Computed values

- Zr<sub>4</sub>RuN<sub>2</sub> (zirconium ruthenium nitride) (Cmcm, orthorhombic), Ti<sub>Zr</sub> (next to 2 N and 2 Ru), 1 of 16 replaced: PET-MAD-S 1.6 (machine-learned potential) substitutional energy 0.36 eV